Computed values

Calculations on tetragonal SrPtMnGe₂ [No. 119] with PBEsol yield an electronic density of states near the Fermi level (within about 0.2 eV) of 0.547 states/eV per atom, a spin polarization near the Fermi level of 15.31 %, a largest on-site spin moment of 3.120 μ_B and an orbital part of the moment on the most strongly magnetic element of 0.003 μ_B.